formula & symmetry & case & theory & result \\
\hline
Nb$_5$Ta$_2$ (0001) & R-3m & 6.6 Å slab & r²SCAN & WF 3.74 eV \\
Al$_3$AgAu$_4$Ca$_2$ & P-4m2 & neutral calcium vacancy, 30-atom host supercell & BEEF-vdW & DOS within ~0.4 eV of E$_F$ 0.423 states/eV per atom \\
ordered Pb$_4$Se$_{1.5}$S$_{1.5}$ & C2/m & - & HSE06 & formation enthalpy -0.35 eV per atom \\
Ca2SCl2 & R-3m & sheet, 1 layer & HSE06+D3 & mean nearest-neighbor separation 2.761 Å; out-of-plane distance between the outermost atoms 6.120 Å; a 4.056 Å \\
AgAu2InSb2 & P-4m2 & - & HSEsol & DOS within ~0.4 eV of E$_F$ 0.307 states/eV per atom \\
Zr$_3$N & R-3c & - & LDA & DOS within ~0.4 eV of E$_F$ 0.818 states/eV per atom \\
Ni$_8$Ge & I4/mmm & neutral nickel vacancy (next to 2 Ge and 10 Ni), 27-atom supercell, Ge-rich conditions & r²SCAN & defect formation enthalpy ΔH$_f$ 1.08 eV \\
In$_2$PdPt$_2$Zr$_3$Mg (0 1 0) & Amm2 & 6.5 Å slab & r²SCAN & surface energy 1.75 J/m^2 \\